Calculated properties

Calculations on a neutral Si_i center in Ge10SiC [Cm] (vs. pure elements, 36 atoms/cell) with r2SCAN yield a formation energy of 0.88 eV. Calculations on Sc4AsTe3 [I4/mmm] with LDA yield a density of states within about 0.2 eV of the Fermi level of 0.547 states/eV per atom. Calculations on the (010) face of Ni2SnSb [Pbcm] (10.2 Å thick) with r2SCAN+rVV10 yield a density of states within about 0.2 eV of the Fermi level of 0.563 states/eV per atom. Calculations on Pt4TiSi3 [Cmm2] with HSE03 yield a theoretical band gap of 0.00 eV. With HSE06, we obtain for cubic CaSiO3 perovskite [Pm-3m] a shear modulus (Hill average) of 169.8 GPa, a Young's modulus (Hill average) of 413.4 GPa, an elastic constant C11 of 391.2 GPa, an elastic constant C12 of 169.7 GPa, an elastic constant C44 of 226.2 GPa and a Poisson's ratio (Hill average) of 0.217. With PBEsol, we obtain for the (100) face of Ag2SbS3 [Imm2] (9.2 Å thick) (remark: doubtful: the cells may differ in a second way, such as a distortion that only some of them made, so their differences needn't come from the stated change) a surface energy of 0.20 J/m². With r2SCAN+rVV10, we obtain for AgMnBr3 [C2/m] (remark: doubtful: it includes the strain energy of another functional's geometry) a formation energy of -1.06 eV per atom. Calculations on In6P2As3Sb [Pmm2] with PBEsol yield a theoretical band gap of 0.00 eV. With PBEsol, we obtain for the (010) face of AgGaSTe [Cc] (8.4 Å thick) an electron affinity of 3.98 eV. With HSE06, we obtain for a Br_Cl center in Ac2NOCl [P3m1] (1 out of 9) a lattice constant a of 4.219 Å, a lattice constant c of 7.625 Å, a mean distance from the doped site to its 18 nearest neighbours of 3.777 Å and a change in volume per atom of 0.647 %. Calculations on the (010) face of CsRb4Br5 [Immm] (10.4 Å thick) with HSE12s yield a theoretical band gap of 5.35 eV. With HSE06, we obtain for an O_S center (next to 2 Cd, 1 Cu and 1 Ga) in CuCdGaS3 [Cm] (1 out of 18) a theoretical widest gap near the Fermi level of 1.371 eV and a theoretical gap between filled and empty levels of 1.371 eV.